First-principles data

crystal	space group	case	theory	result
YV6Sn6	P6/mmm	In substituting for Sn (6-fold site), 16.7% In	HSE06 hybrid DFT	density of electronic states g(E) within roughly 0.4 eV on either side of the Fermi level 0.424 states/eV per atom
PdPtMg$_2$	Cmmm	-	TASK	density of electronic states g(E) within roughly 0.4 eV on either side of the Fermi level 0.216 states/eV per atom
Nb$_2$Cr$_2$C$_3$Si	P3m1	$\mathrm{Sn_{Si}}$ (12-fold site), doped with 16.7% tin	DFT (PBEsol)	density of electronic states g(E) within roughly 0.4 eV on either side of the Fermi level 0.670 states/eV per atom; spin polarization near the Fermi level 17.77 %; total magnetic moment per cell 9.964 Bohr magnetons; maximum spin magnetic moment on a single atom 1.391 Bohr magnetons
L12 TiPd3	Pm-3m	Cu substituting for Ti, 1 in 8	DFT (PBEsol)	density of electronic states g(E) within roughly 0.4 eV on either side of the Fermi level 0.459 states/eV per atom
AlZr$_2$Mg	P4/mmm	-	HSE06 hybrid DFT	density of electronic states g(E) within roughly 0.4 eV on either side of the Fermi level 0.611 states/eV per atom
Ni$_3$Pt$_3$Hf$_2$	P6$_3$/mmc	$\mathrm{Y_{Hf}}$ (site 2 of 2), substitution level 1/12	DFT (PBEsol)	density of electronic states g(E) within roughly 0.4 eV on either side of the Fermi level 0.384 states/eV per atom
HgSn$_2$Pb$_3$Te$_6$	P$\bar{1}$	-	HSE06 hybrid DFT	density of electronic states g(E) within roughly 0.4 eV on either side of the Fermi level 0.196 states/eV per atom
PdZrTe$_4$	P$\bar{3}$m1	$\mathrm{Ti_{Zr}}$, substitution level 1/4	r²SCAN+rVV10	density of electronic states g(E) within roughly 0.4 eV on either side of the Fermi level 0.441 states/eV per atom